Calculated properties

At the r²SCAN+U level, Sr2Ca3V3O13 in P6_3/m shows an average volume per atom of 14.3 A^3/atom.

At the r²SCAN+rVV10 level, tellurium chloropentafluoride in P1 shows a self-trapping energy for holes of 0.80 eV and a single-particle level of the hole polaron measured from the VBM of 1.78 eV.